DFT results

Task: estimate the hybrid DFT (HSE06) result for TbTlS<sub>2</sub> [R-3m].
Answer: electronic dielectric constant 6.41, n 2.53, double refraction 0.109, normal-incidence reflectance below the band gap 0.188 and α<sub>el</sub> 15.9 Å³ per formula unit

Task: estimate the hybrid DFT (HSE06) result for post-perovskite calcium ruthenium trioxide.
Answer: electronic dielectric constant 6.31, n 2.51, double refraction 0.626, normal-incidence reflectance below the band gap 0.185 and α<sub>el</sub> 8.51 Å³ per formula unit

Q: What does hybrid DFT (HSE06) give for BaSr2Sb2 [P-3m1]?
A: The electronic dielectric constant is 6.87, the n is 2.62, the double refraction is 0.070, the normal-incidence reflectance below the band gap is 0.200 and the α<sub>el</sub> is 33.2 Å³ per formula unit.

Q: What does hybrid DFT (HSE06) give for VMnMg<sub>14</sub>O<sub>16</sub> [P4/mmm]?
A: The electronic dielectric constant is 3.19, the n is 1.79, the double refraction is 0.017, the normal-incidence reflectance below the band gap is 0.080 and the α<sub>el</sub> is 30.6 Å³ per formula unit.

Task: estimate the hybrid DFT (HSE06) result for pyrochlore cadmium pyroantimonate.
Answer: electronic dielectric constant 3.98, n 2.00, double refraction 0.000, normal-incidence reflectance below the band gap 0.110 and α<sub>el</sub> 16.2 Å³ per formula unit

Q: What does hybrid DFT (HSE06) give for Bi<sub>2</sub>BaF<sub>12</sub> [P1]?
A: The electronic dielectric constant is 2.33, the n is 1.53, the double refraction is 0.025, the normal-incidence reflectance below the band gap is 0.043 and the α<sub>el</sub> is 16.9 Å³ per formula unit.

Q: What does r²SCAN and r²SCAN+rVV10 give for PrRbSe<sub>2</sub> [R-3m]?
A: The electronic dielectric constant is 5.04, the phonon contribution to the static permittivity is 7.18, the n is 2.24, the double refraction is 0.303, the normal-incidence reflectance below the band gap is 0.147 and the α<sub>el</sub> is 17.9 Å³ per formula unit.

Q: What does r²SCAN and r²SCAN+rVV10 give for Sr<sub>3</sub>GeS<sub>4</sub> [Pmn2<sub>1</sub>]?
A: The electronic dielectric constant is 5.21, the n is 2.28, the double refraction is 0.087, the normal-incidence reflectance below the band gap is 0.153, the α<sub>el</sub> is 29.4 Å³ per formula unit and the max. polar LO freq. is 313 cm-1.

In experiments on Sb2S3 (amorphous), the refractive index is 2.943 (at 800 nm, ellipsometry). In experiments on Sb2S3 (phase not stated), the electronic permittivity is 7.2 (single crystal, in the basal plane, 90 K, far-infrared reflectivity). In experiments on Sb2S3 (stibnite, Pnma), the size of the birefringence is 0.37 (single crystal, at 431 nm, difference of two measured principal indices).
Q: What does r²SCAN and r²SCAN+rVV10 give for antimony sulfide (Sb<sub>2</sub>S<sub>3</sub>) [C2/m]?
A: The electronic dielectric constant is 9.42, the phonon contribution to the static permittivity is 29.3, the n is 3.07, the double refraction is 1.044, the normal-incidence reflectance below the band gap is 0.259 and the α<sub>el</sub> is 22.5 Å³ per formula unit.

Q: What does hybrid DFT (HSE06) give for CaAl<sub>2</sub>O<sub>7</sub>B<sub>2</sub> [R-3c]?
A: The electronic dielectric constant is 2.34, the n is 1.53, the double refraction is 0.070, the normal-incidence reflectance below the band gap is 0.044 and the α<sub>el</sub> is 11.5 Å³ per formula unit.

Q: What does r²SCAN and HSE06 give for Al<sub>2</sub>MnSeS<sub>3</sub> [P1]?
A: The electronic dielectric constant is 4.69, the phonon contribution to the static permittivity is 2.54, the n is 2.17, the double refraction is 0.019, the normal-incidence reflectance below the band gap is 0.136 and the α<sub>el</sub> is 20.8 Å³ per formula unit.

Q: What does hybrid DFT (HSE06) give for HgAl2Te4 [I-4]?
A: The electronic dielectric constant is 7.93, the n is 2.82, the double refraction is 0.053, the normal-incidence reflectance below the band gap is 0.226 and the α<sub>el</sub> is 37.5 Å³ per formula unit.